{"compound": "freestanding (001)-oriented monoclinic Hf0.5Zr0.5O2 (P21/c) thin film with a thickness of 6 cation layers", "system": "Hf and Zr in alternate planes, with 2 HF taken up on each face per 27 Å² cell", "method": "LDA on r²SCAN+rVV10 geometries", "remark": "not checked against measurements; sensitive to the arrangement of H", "magnitude of the difference between its faces' vacuum levels [eV]": 1.14}
{"compound": "SiIN(CH3)2 adsorbed on Si-terminated ZrSi2(021) (axes c < a < b)", "method": "r²SCAN+rVV10//rev-vdW-DF2", "remark": "the same calculation in rev-vdW-DF2 missed its lab check", "formation energy (against CH4(g), NH3(g), SiH4(g), HI(g) and H2(g)) [eV]": -0.43}
{"compound": "amorphous SiO2 with 4.1 OH groups/nm²", "system": "surface O atom (bonded to H and Si, and to In of the adsorbate; donating an H bond to O; 0.3 Å below the adsorbate-free surface's top heavy atom) beside intact adsorbed InCl3, coverage 0.69 per nm²", "method": "HSE06 ΔSCF on r²SCAN+rVV10 geometries", "remark": "its lab check passed, but had no case like this; one small patch, and a learned potential made the glass; the surface is metastable, as it has a lower form", "core-level O 1s binding energy (from the vacuum level of the adsorbate-free surface, calibrated to one measured line) [eV]": 539.06, "core-level O 1s binding-energy shift (relative to the substrate's own line) [eV]": 0.89}
{"compound": "beta-trisilicon tetranitride", "system": "Mg_Si–O_N pair, charge -1, on the N site with 3 Si at 1.73 Å, atom: N with 2 Si at 1.65 Å and 1 Mg at 1.93 Å, 1.9 Å from the defect", "method": "r2SCAN", "Bader charge of N (ground state) [e]": -2.29, "change in the Bader charge of N (from the perfect crystal) [e]": 0.02}
{"compound": "Ga-doped rutile TiO2 with 2 Ga replacing Ti and 2 interstitial H per 8 formula units", "system": "lowest arrangement found, stress-free, space group P1, the ideal rutile cell's axes a ≤ b, single domain at 0 K and fixed strain", "method": "LDA", "remark": "the same calculation in r2SCAN+rVV10 missed its lab check; undoped rutile TiO2 comes out much too soft", "mean static permittivity": 64.5, "static permittivity along a": 50.1, "static permittivity along b": 57.4, "static permittivity along c": 85.8}
{"compound": "AlI on Al-terminated Al3Ti(110)", "method": "r²SCAN+rVV10//rev-vdW-DF2", "remark": "the same calculation in rev-vdW-DF2 missed its lab check", "adsorption energy (negative if bound) [eV]": -2.63, "formation energy (against Al(s), HI(g) and H2(g)) [eV]": -1.78}
{"compound": "amorphous HfO2 with a surface fluorine concentration of 6.7 at./nm²", "system": "band of the Hf-F stretch of F bonded to two Hf (mixed with the skeletal bend at Hf bonded to four F and three O; 2 modes per cell), 1.2 nm² cell", "method": "r²SCAN+rVV10", "remark": "not checked against measurements; one small patch, and a learned potential made the glass; less sure, as it couples to atoms that were held", "infrared intensity (per cell, field normal to the surface) [km/mol]": 54}
{"compound": "gaseous Mo(O)HCl⁻", "system": "doublet, anion of: chlorohydridooxomolybdenum", "method": "r²SCAN-D4//ωB97X-D3(BJ)", "electronic energy of the quartet relative to the doublet [eV]": 0.02}
{"compound": "H adsorbed on clean Ir(111), coverage 5.2 nm⁻²", "system": "0.76 nm² cell", "method": "rev-vdW-DF2//r²SCAN+rVV10", "remark": "r2SCAN+rVV10 missed its lab check on level shifts", "work function [eV]": 5.67, "change in work function from the unmodified surface [eV]": -0.10}
{"compound": "InGaZnO4 (amorphous, quench rate = 270 K/ps)", "system": "O atom (bonded to 2 In, 1 Ga and 1 Zn; to 1 In and 3 Zn without the defect; 2.76 Å from the defect) at an O vacancy holding one H (charge -1; as H on metal; the missing O was bonded to 1 In and 3 Zn; nearest metals In at 1.6 Å, In at 1.8 Å, Zn at 2.0 Å, Zn at 3.6 Å and In at 3.9 Å)", "method": "LAK on r²SCAN geometries", "remark": "such values missed their lab check; a learned potential made the glass; metals trap two of the electrons, and in HSE06 such forms are almost never as stable as charge +1; includes a lasting rearrangement of the glass", "quadrupole coupling C_Q of ¹⁷O [MHz]": 2.87}
{"compound": "F at the (10-11)[1-210] symmetric tilt boundary in hexagonal close-packed Ru", "system": "1.52 solute atoms per nm²", "method": "RPBE", "remark": "the same calculation in r2SCAN missed its lab check", "segregation energy from its most stable site in bulk Ru (negative if bound) (most stable site) [eV]": -0.70}
{"compound": "elementary step *BO → *B + *O on the Si-terminated (10-12) surface of NbSi2", "method": "RPBE//rev-vdW-DF2", "remark": "not checked against measurements; the surface itself rearranges", "reaction energy (each species adsorbed separately) [eV]": -0.60}
{"compound": "polar orthorhombic (Pca21) Hf0.5Zr0.5O2 with uncompensated vacancies on 3.12% of the O sites", "system": "(001) film at +2% biaxial strain, one quasi-random Hf16Zr16O62 cell", "method": "HSE06 on r²SCAN+rVV10 geometries", "remark": "not checked against measurements", "calculated band gap (counting any defect levels) [eV]": 2.27}
{"compound": "bare TiN(100) surface", "system": "Si atom (in C4H12NSi; bonded to N and 2 C, and to Ti of the surface) of the adsorbed product of the step SiMe2(NMe2)2 → SiMe2(NMe2)* + NMe2*, coverage 0.86 per nm²", "method": "RPBE ΔSCF on r²SCAN+rVV10 geometries", "remark": "not checked against measurements; the product may have lower forms; the hole is probably overscreened in this small cell", "core-level Si 2p3/2 binding-energy shift (relative to Si bonded to 2 N and 2 C in gaseous SiMe2(NMe2)2, after adding the adsorbate-free surface's work function) [eV]": -3.18}
{"compound": "Si44N62H26 supercell representing amorphous SiN:H with 20 at% H", "system": "one Xe atom, at one cell's lowest site, centred 2.13 Å from the nearest atom of the undisturbed glass, closest contact Xe to H 2.40 Å", "method": "rev-vdW-DF2 on r²SCAN+rVV10 geometries", "remark": "not checked against measurements; the glass is a bond-switching model", "solution energy (from the free gas, negative if bound) [eV]": 1.44}
{"compound": "amorphous 1:1:2 indium-gallium-zinc oxide", "system": "O atom (neighbours Ga at 1.81 Å (which has 3 O), Zn at 1.99 Å (4 O), In at 2.10 Å (6 O); 2.8 Å from the defect) at an O vacancy (charge +1; the missing O was bonded to 2 Ga and 1 Zn; nearest metals Ga at 1.5 Å, Ga at 1.8 Å, Zn at 2.0 Å, In at 3.2 Å and Zn at 3.2 Å)", "method": "HSE06 on r²SCAN geometries", "remark": "not checked against measurements; a learned potential made the glass; the structure isn't a minimum in HSE06; this form is never the stable one in HSE06", "isotropic ¹⁷O hyperfine coupling [MHz]": -20.2, "principal ¹⁷O hyperfine value (smallest in size) [MHz]": -8.9, "principal ¹⁷O hyperfine value (middle in size) [MHz]": -9.7, "principal ¹⁷O hyperfine value (largest in size) [MHz]": -41.9}
{"compound": "anatase TiO2", "space_group": "I41/amd", "system": "interstitial B, with the pure elements as reservoirs", "method": "HSE06", "remark": "a lower state may be missing; not checked against measurements", "formation energy with Fermi level in mid gap [eV]": -5.35, "most stable charge with Fermi level in mid gap [e]": 3, "formation energy with Fermi level at valence band top (charge +3) [eV]": -10.87}
{"compound": "XeF2/freestanding 1L-MoS2 with V_S in the top S plane at a concentration of 1 per 16 sites of that plane", "system": "coverage 0.72 per nm², intact", "method": "rev-vdW-DF2//r²SCAN+rVV10", "remark": "not checked against measurements; at best metastable, as a reacted form is lower in r2SCAN+rVV10", "adsorption energy (negative if bound) [eV]": -0.28}
{"compound": "Si(001)-(2×1) with all other surface sites capped by H", "system": "reaction Si2H6(g) → SiH3* + SiH3* (dissociative adsorption; SiH3 goes to the As atom and SiH3 to the Si atom) at the two atoms of one dimer (bare Si and bare As), 2.36 nm² cell", "method": "r²SCAN+rVV10", "Si-As distance at the transition state (a bond that the reaction forms) [Å]": 3.60, "Si-Si distance at the transition state (a bond that the reaction forms) [Å]": 2.38, "Si-Si distance at the transition state (a bond that the reaction breaks) [Å]": 2.64, "lower bound on the transition state's imaginary frequency [cm-1]": 68}
{"compound": "diamond cubic elemental silicon", "space_group": "No. 227", "system": "Gd_Si defect, charge +1, Gd relaxed off the site, no free-carrier scattering, 1e20 defects/cm³, 300 K, relaxation-time approximation", "method": "HSE06 (partly with r²SCAN force constants) + T-matrix and Boltzmann transport", "remark": "the same calculation in r2SCAN missed its lab check on dopants that give free carriers; from a small supercell, whose images affect the defect strongly", "phonon frequency (below which 50% of the heat is carried) [THz]": 1.5, "phonon mean free path (below which 50% of the heat is carried) [nm]": 140}
{"compound": "the gas-phase reaction SeMe(OtBu) → SeMe + OtBu", "method": "a collision-limit estimate on PBE0-D3(BJ)", "remark": "not checked against measurements", "log10 of an upper bound on the high-pressure rate constant in s⁻¹ (200 °C)": -5.0, "log10 of an upper bound on the high-pressure rate constant in s⁻¹ (300 °C)": -0.9, "log10 of an upper bound on the high-pressure rate constant in s⁻¹ (400 °C)": 2.0}
{"compound": "the gas-phase dissociation Ti(OMe)2 → Ti(OMe) + OCH3", "method": "B2GP-PLYP-D3(BJ)//ωB97X-D3(BJ)", "remark": "not checked against measurements; a ground state's spin is unsure", "bond dissociation energy at 0 K [eV]": 5.13}
{"compound": "gaseous InMe(SMe)", "system": "name: (methanethiolato)(methyl)indium", "method": "ωB97X-D3(BJ)", "Hirshfeld charge on the In atom [e]": 0.38, "Hirshfeld charge on the methyl ligand [e]": -0.16, "Hirshfeld charge on the methanethiolato ligand [e]": -0.22, "Hirshfeld spin population on the In atom": 0.66, "Hirshfeld spin population on the methyl ligand": 0.18, "Hirshfeld spin population on the methanethiolato ligand": 0.16}
{"compound": "ZnTe", "space_group": "F-43m", "system": "Ta on Zn's site", "method": "DD-RSH-CAM", "zero phonon line (hole capture at charge 0) [eV]": 1.82, "relaxation energy (hole capture at charge 0) [eV]": 0.26, "mean phonon energy (hole capture at charge 0) [meV]": 16, "lower bound on the Huang Rhys factor (hole capture at charge 0)": 16.3, "classical barrier to nonradiative capture (hole capture at charge 0) [eV]": 2.36, "emission peak if radiative (hole capture at charge 0) [eV]": 1.56}
{"compound": "GaAl7N8", "space_group": "No. 8", "system": "C_i defect, an ordered alloy", "method": "HSE06", "remark": "a lower state may be missing; this method missed its lab check", "highest stable charge [e]": 4, "lowest stable charge [e]": -2}
{"compound": "shorted BaTiO3-based FeCAP (P4mm phase, (001) orientation) with Pd(001) electrodes", "system": "17 cation planes thick, ending in TiO2, fcc Pd strained to fit the film, abrupt single-domain model", "method": "r²SCAN+rVV10", "remark": "not checked against measurements; carriers spilled into the film in r2SCAN+rVV10, so barriers and fields reflect a pinned band edge, not the interface", "out-of-plane zero-field polarization of the structure in the film's middle [μC/cm²]": 26.0, "electric displacement field in the film's middle [μC/cm²]": 25.0}
{"compound": "Ag at the Σ5 (310)[001] symmetric tilt grain boundary in fcc Rh", "system": "substituting for Rh 2.3 Å from the boundary plane, one solute atom per 0.91 nm²", "method": "r2SCAN", "remark": "this method missed its lab check", "segregation energy from a substitutional site in bulk Rh (negative if bound) [eV]": -0.12}
{"compound": "polar o-phase (Pca21) ZrO2 (101) film with 8 layers of metal ions and vacuum on both sides", "system": "polar axis c, with 3 × (O replaced by NH) on each face per 37 Å² cell, faces named by its polarization as cut", "method": "r²SCAN on r²SCAN+rVV10 geometries", "remark": "not checked against measurements; the film left that phase as it relaxed, and what it became depends on the search", "excess energy per surface area (mean of both faces, relative to the crystal and free NH3 and H2O at 0 K) [J/m²]": 3.010, "energy relative to the bulk monoclinic (P21/c) phase and free NH3 and H2O at 0 K [meV per cation]": 920.7, "energy change from the bare film (per O replaced by NH, taking up NH3 and giving off H2O, negative if favorable) [eV]": 0.855}
{"compound": "(111) surface of SrF2", "system": "top Sr atom (originally bonded to 7 F) carrying 1 Me2amd (the surface has 1 F fewer; Me2amd = N,N'-dimethylacetamidinate), 1.29 nm² cell", "method": "r²SCAN+rVV10", "Bader charge of the Sr atom [e]": 1.71, "total Bader charge of the ligands [e]": -0.81, "outward displacement of the Sr atom [Å]": 0.07, "length of the Sr atom's shortest bond to the surface [Å]": 2.46, "number of the Sr atom's remaining bonds to the surface": 6}
{"compound": "ZrNi2", "space_group": "Fd-3m", "system": "r2SCAN structure", "method": "HSE06 + Boltzmann transport with a constant relaxation time", "remark": "the same calculation in r2SCAN missed its lab check on Hall coefficients for a constant mean free path; the lattice has imaginary phonons at 295 K in one or more functionals; the mean Hall coefficient's sign depends on the scattering that is assumed", "ordinary weak-field Hall coefficient at 295 K (negative if electron-like) [×10⁻¹⁰ m³/C]": 3.00}
{"compound": "gaseous InCl3(AsH3)", "system": "name: (arsine)trichloroindium", "method": "ωB97M-V//ωB97X-D3(BJ)", "In 5s share of the extra electron's orbital in the fragmented anion [%]": 41, "Cl 3p share of the extra electron's orbital in the fragmented anion [%]": 31, "In 5p share of the extra electron's orbital in the fragmented anion [%]": 19, "share of the extra electron's orbital in the fragmented anion that lies outside the free atoms' occupied shells [%]": 7, "root-mean-square radius of the extra electron's orbital in the fragmented anion [Å]": 2.2}
{"compound": "aluminium nitride", "space_group": "No. 186", "system": "substitutional O on the N site at the (11-20) prismatic stacking fault, with a shift of 1/2[1-101], charge +1", "method": "HSE06 on r²SCAN geometries", "remark": "not checked against measurements", "segregation energy (on the site nearest the fault plane, negative if bound) [eV]": -0.270}